## hexagonal Pd<sub>2</sub>Si (space group P-62m), Li solute, rich limits set by the pure elements or spontaneous vacancies, ignoring other compounds
PBEsol on r2SCAN geometries results
remark: the same calculation in r2SCAN missed its lab check; this route is in doubt
Q (V_Pd mechanism, equilibrium, Pd-rich, from the most stable site): 4.35 eV
Q (V_Pd mechanism, equilibrium, Si-rich, from the most stable site): 1.99 eV